First-principles data

At the r2SCAN+SOC level, the (100) surface of MgAgCu2 [I4/mmm] (7.7 Å film) (remark: doubtful: the k-mesh, or the interpolation on it, may be too coarse) shows a work function Φ of 4.0 eV.
At the r2SCAN+D3(BJ)-ATM level, a 2D sheet of CuC4N2H4Cl2 [C2/m] (3 layers thick) shows a cleaving energy of 0.3 J/m².
According to PBEsol, a neutral Nb-on-Al antisite in AlNbO4 [P2/c] (48-atom cell, from the pure elements) has an E_form of 2.6 eV.
According to r2SCAN, a substitutional Cu impurity at the Rh site in HfRhCoIn [I-4m2] (substitution level 1/8) has a N(E) within ~0.4 eV of EF of 0.323 states/eV per atom, a DOS spin polarization near EF of 0.31 %, a total spin moment ms of the cell of 0.287 Bohr magnetons and a largest on-site spin moment of 1.551 Bohr magnetons.
At the r2SCAN+rVV10 level, the Ca4ZnO5 (110) surface [I4] (slab thickness = 10.4 Å) shows an IP of 3.7 eV.
At the LDA level, a substitutional Nb impurity at the Hf site in Hf4CuSi [P4/mcc] (substitution level 1/16) (remark: doubtful: it includes the strain energy of another functional's geometry) shows a substitution energy of 0.1 eV.
At the PBEsol level, a substitutional Au impurity at the Zn site in Ca2MgZnBi4 [C2] (substitution level 1/4) shows a N(E) within ~0.4 eV of EF of 0.258 states/eV per atom.
According to r2SCAN, a substitutional In impurity at the Zn site in ScHfRhZn [P4mm] (substitution level 1/8) has an a-axis length of 3.273 angstrom, a unit-cell edge length c of 6.668 angstrom, an avg. dopant–NN distance (8 neighbors) of 2.962 angstrom and a ΔV_atom/V_atom of 1.758 %.
According to HSE06, Cr substituting for Si in A15 Mo3Si [Pm-3n] (1 in 8) has a N(E) within ~0.4 eV of EF of 0.398 states/eV per atom, a DOS spin polarization near EF of 2.83 %, a total spin moment ms of the cell of 3.652 Bohr magnetons and a largest on-site spin moment of 3.298 Bohr magnetons.
At the r2SCAN+SOC level, the MgHf2In3 (100) surface [Cmmm] (slab thickness = 4.2 Å) shows a N(E) within ~0.2 eV of EF of 0.901 states/eV per atom.
At the r2SCAN level, the neutral N self-interstitial in ordered Sc0.5In0.5N [C2/c] (32-atom supercell, referenced to the pure elements) shows an E_form of 3.7 eV.
According to r2SCAN+rVV10, Ag substituting for Cu in NbMo4Pt2Cu [P-4m2] (1 in 4) (remark: doubtful: it includes the strain energy of another functional's geometry) has a substitution energy of 0.8 eV.
At the r2SCAN level, a neutral Se vacancy defect (next to 3 Hf) in a sheet of Hf2TaSe6 (periodic cell with 27 atoms) (remark: doubtful) shows a N(E) within ~0.4 eV of EF of 0.365 states/eV per atom.
At the rVV10 level, Mo4S2TeSe5 [Pm] shows a hole eff. mass (directional harmonic avg.) of 1.048 m_e, a Voigt–Reuss–Hill shear modulus of 30.84 GPa, a polycrystalline Young's modulus (Hill) of 76.60 GPa, a highest Gamma-point phonon wavenumber of the calculated cell of 382.2 1/cm, a mixing energy relative to Mo2STe3 and Mo2SSe3 in the Pmn21 structure of 7.146 meV per atom and a Poisson's ratio (Hill) of 0.242.
According to r2SCAN, the (100) surface of Sn3O4 (tritin tetraoxide) [Pbam] (slab thickness = 14.6 Å) has a calculated Eg^dir of 1.147 eV.
According to HISS, Bi substituting for Nb in NbRu2Al [Fm-3m] (1 in 8) has a N(E) within ~0.4 eV of EF of 0.010 states/eV per atom.
At the PBEsol level, the Y2Sb (100) surface [P4/nmm] (slab thickness = 11.0 Å) shows a N(E) within ~0.2 eV of EF of 1.127 states/eV per atom.
At the r2SCAN level, neutral H at an interstitial site in SrPtO3 [Cmcm] (periodic cell with 30 atoms) shows a calculated widest band gap in the vicinity of the Fermi level of 0.719 eV and a calculated HOMO-LUMO gap of 0.228 eV.
At the vdW-DF-cx level, a substitutional Cu impurity at the Au site in Sc3NiAu2 [P4/mmm] (substitution level 1/8) shows a N(E) within ~0.4 eV of EF of 0.787 states/eV per atom.
According to HSE06, Nb4Co4SiGe3 [P-43m] has a volume of 15 Å³ per atom.
According to r2SCAN, neutral H at an interstitial site in Hf6CN [P-31c] (32-atom supercell, referenced to the pure elements) has an E_form of -0.7 eV.
According to MS-PBEl, Hf2Cu2GeSiBi2 [P-4m2] has a N(E) within ~0.4 eV of EF of 0.293 states/eV per atom.
At the PBEsol level, a (11-20)-cut slab of MgHfAs2 (thickness: approx. 8 Å, indexing: ordered cell, substitution: P for outermost As) shows a CBM depth below vacuum of 4.2 eV.
At the HSEsol level, a neutral Te-on-S antisite (next to 4 Cd) in Cd3ZnS3Te [P3m1] (32-atom cell) shows a calculated widest band gap in the vicinity of the Fermi level of 0.626 eV and a calculated HOMO-LUMO gap of 0.626 eV.
At the HSE06 level, a substitutional P impurity at the S site (next to 2 Hf and 1 Sb) in a sheet of HfSbS4 (substitution level 1/24) shows a N(E) within ~0.4 eV of EF of 0.177 states/eV per atom.
At the MS1 level, a substitutional Bi impurity at the Ge site in Ca4Ag3Ge [R-3m] (substitution level 1/4) (remark: doubtful: it includes the strain energy of another functional's geometry) shows a substitution energy of -0.5 eV.
According to HSE06, the double perovskite La2CoPtO6 (010) surface (slab thickness = 11.6 Å) (remark: doubtful: it includes the strain energy of another functional's geometry) has a specific surface energy of 1.4 J/m².
At the PBEsol level, Pb substituting for Ga in Sc2ZnGa [P4/mmm] (1 in 8) shows a substitution energy of 0.7 eV.
According to PBEsol, 5H-CaAlSi [P-6m2] has a N(E) within ~0.4 eV of EF of 0.334 states/eV per atom.
According to HSE06, the RuIr8 (110) surface [I4/mmm] (slab thickness = 5.7 Å) (remark: doubtful: it includes the strain energy of another functional's geometry) has a specific surface energy of 3.4 J/m².
According to PBEsol, a neutral H vacancy defect (2-fold site) in KH3Cu2Se2O10 [C2/m] (periodic cell with 36 atoms) has a calculated widest band gap in the vicinity of the Fermi level of 1.307 eV and a calculated HOMO-LUMO gap of 0.000 eV.
At the r2SCAN level, a neutral Pt-on-Mg antisite defect in Mg3Y3PtSi2 [P-62m] (periodic cell with 27 atoms) shows an average nearest-neighbor outward relaxation at the defect site of -0.048 angstrom and a maximum host-atom displacement Δr_max of 0.126 angstrom.